Calculations on La2Cu4As3 (I-4m2) with DFT-HSE06 yield a calculated E<sub>g</sub> of 0.00 eV. Calculations on a neutral vacancy on the Se sublattice in a sheet of In<sub>2</sub>SeS (32 atoms per supercell) with WC (remark: doubtful) yield an electron affinity of 4.56 eV. With HSE06+D3(BJ), we obtain for a Ge-on-Te substitution in 1T-TiTe<sub>2</sub> (substitution level 1/18) (remark: doubtful: it includes the strain energy of another functional's geometry) a substitution energy E<sub>sub</sub> of 2.19 eV. Calculations on a Sb-on-Mg substitution (site 1 of 3) in K<sub>2</sub>Mg<sub>3</sub>SiP<sub>4</sub> (C2, no. 5) (substitution level 1/9) with r2SCAN+SOC yield a substitution energy E<sub>sub</sub> of 3.96 eV. With rVV10, we obtain for Co substituting for S (site 2 of 2) in S (P32) (1 in 27) a total spin moment m<sub>s</sub> of the cell of 1 μB and a maximum spin magnetic moment on a single atom of 0.936 μB. With DFT-HSE06, we obtain for Cu<sub>4</sub>In<sub>4</sub>Se<sub>5</sub>S<sub>3</sub> (Imm2, no. 44) (remark: doubtful: it includes the strain energy of another functional's geometry) a mixing enthalpy with respect to P-4m2 CuInS<sub>2</sub> and P-4m2 CuInSe<sub>2</sub> of 6.604 meV per atom. With rVV10, we obtain for a two-dimensional (2D) nanosheet of Bi<sub>2</sub>Sb<sub>2</sub>S<sub>3</sub>Te<sub>3</sub> (P2/m, no. 10) (3-layer stack) an E<sub>vac</sub> − E<sub>VBM</sub> of 5.32 eV. Calculations on a neutral vacancy on the Se sublattice in CaFeOSe (P2<sub>1</sub>, no. 4) (32 atoms per supercell) with DFT-PBEsol yield a total spin moment m<sub>s</sub> of the cell of 0.000 μB and a maximum spin magnetic moment on a single atom of 2.823 μB.